Computed values

- bixbyite In₂O₃ [Ia-3, cubic], hafnium on the indium site, on the 24d site with 6 O neighbours at a mean 2.19 Å: r²SCAN nearest-neighbour Hf–O distance, charge state +1 2.06 Å, off-centre displacement of the Hf atom at charge +1 0.01 Å